Formula & Space group & System & Method & Remark & Overall reaction energy, normalized per atom removed [eV] \\
\hline
(10$\bar{1}$4)-oriented MnCl$_{2}$ surface & - & reaction Mn* + 2 Cl* + 2 C2H6(g) → Mn vacancy + Mn(C2H5)2(g) + 2 HCl(g) at a top Mn atom (originally bonded to 5 Cl), 1.58 nm² slab cell & rev-vdW-DF2//r2SCAN+rVV10 & r2SCAN+rVV10 missed its lab check on which materials etch & 6.79 \\
bulk crystalline ZnCl$_{2}$ & Pna21 & etch reaction ZnCl2(s) + 2 SMe2(g) → ZnCl2(SMe2)2(g) & HSE06-D3(BJ)//r2SCAN+rVV10 & only r2SCAN+rVV10 has a lab check's verdict & -0.05 \\
bulk crystalline CuCl & F-43m & etch reaction CuCl(s) + THF(g) → CuCl(THF)(g) & ωB97M-V//r2SCAN+rVV10 & only r2SCAN+rVV10 has a lab check's verdict & 0.93 \\
Fe bulk & Im-3m & etch reaction Fe(s) + CH3COOH(g) → Fe(CH3COO)(g) + 0.5 H2(g) & r2SCAN+rVV10 & - & 3.33 \\
(0001)-oriented LaF$_{3}$ surface & - & reaction La* + 3 F* + 2 CH3CN(g) → La vacancy + LaF3(CH3CN)2(g) at a top La atom (originally bonded to 9 F), 1.33 nm² slab cell & ωB97M-V//r2SCAN+rVV10 & not checked against measurements & 4.88 \\
bulk crystalline InF$_{3}$ & R-3c & etch reaction InF3(s) + 2 NMe3(g) → InF3(NMe3)2(g) & ωB97M-V//r2SCAN+rVV10 & only r2SCAN+rVV10 has a lab check's verdict & 0.38 \\
bulk crystalline MgF$_{2}$ & P42/mnm & etch reaction MgF2(s) + 2 NH3(g) → Mg(NH2)2(g) + 2 HF(g) & ωB97M-V//r2SCAN+rVV10 & only r2SCAN+rVV10 has a lab check's verdict & 6.76 \\
amorphous-state HfOF$_{2}$ & - & reaction Hf* + 4 F* + Sn(acac)2(g) → Hf vacancy + HfF3(acac)(g) + SnF(acac)(g) at a top Hf atom (originally bonded to 6 F), 1.39 nm² slab cell & HSE06-D3(BJ)//r2SCAN+rVV10 & r2SCAN+rVV10 missed its lab check on which materials etch; one site of one small amorphous model & 2.02 \\
α-AlF$_{3}$(01$\bar{1}$2) with a single AlF$_{3}$ ad-unit & - & reaction Al* + 3 F* + 2 Hdmae(g) → AlF(dmae)2(g) + 2 HF(g) (dmae = 2-dimethylaminoethoxide) at the added Al atom (originally bonded to 5 F), 1.92 nm² slab cell & r2SCAN+rVV10 & this method missed its lab check on which materials etch & 2.43 \\
(01$\bar{1}$2) GaF$_{3}$ with one additional GaF$_{3}$ unit & - & reaction Ga* + 3 F* + CH3OH(g) → GaF2(OCH3)(g) + HF(g) at the added Ga atom (originally bonded to 6 F), 2.01 nm² slab cell & ωB97M-V//r2SCAN+rVV10 & r2SCAN+rVV10 missed its lab check on which materials etch & 3.01 \\
fluorinated α-phase Al$_{2}$O$_{3}$(0001) with 10.2 F per square nanometre & - & reaction Al* + 3 F* + 2 CF3COOH(g) → Al vacancy + AlF(CF3COO)2(g) + 2 HF(g) at a top Al atom (originally bonded to 3 F and 3 O), rebuilt surface geometry, in-plane cell area 1.37 nm² & r2SCAN+rVV10 & this method missed its lab check on which materials etch; the surface has many rebuilt forms, and lower ones may exist & 4.71 \\
SnF4(001) & - & reaction Sn* + 4 F* + 3 H2O(g) → Sn vacancy + SnF(OH)3(g) + 3 HF(g) at a top Sn atom (originally bonded to 6 F), 1.65 nm² cell & HSE06-D3(BJ)//r2SCAN+rVV10 & r2SCAN+rVV10 missed its lab check on which materials etch & 4.72 \\
bulk crystalline NiF$_{2}$ & P42/mnm & etch reaction NiF2(s) + 2 CH3OH(g) → Ni(OCH3)2(g) + 2 HF(g) & ωB97M-V//r2SCAN+rVV10 & only r2SCAN+rVV10 has a lab check's verdict & 3.99 \\
fluorinated ($\bar{1}$11) surface of monoclinic HfO$_{2}$ with 18.3 F atoms per nm² & - & reaction Hf* + 4 F* + NH3(g) → Hf vacancy + HfF4(NH3)(g) at a top Hf atom (originally bonded to 6 F; already out on the surface, 6.3 Å from its lattice site), rebuilt surface geometry, in-plane cell area 1.31 nm² & ωB97M-V//r2SCAN+rVV10 & not checked against measurements; the surface has many rebuilt forms, and lower ones may exist; the surface is metastable, as it has a lower form & 1.48 \\
(001)-oriented CuCl$_{2}$ surface & - & reaction Cu* + 2 Cl* + CH3SH(g) → Cu vacancy + CuCl(SCH3)(g) + HCl(g) at a top Cu atom (originally bonded to 4 Cl), 1.67 nm² slab cell & r2SCAN+rVV10 & this method missed its lab check on which materials etch; a lower magnetic state may exist & 3.34 \\
bulk crystalline LaCl$_{3}$ & P63/m & etch reaction LaCl3(s) + 3 NH3(g) → La(NH2)3(g) + 3 HCl(g) & RPBE//r2SCAN+rVV10 & only r2SCAN+rVV10 has a lab check's verdict & 5.87 \\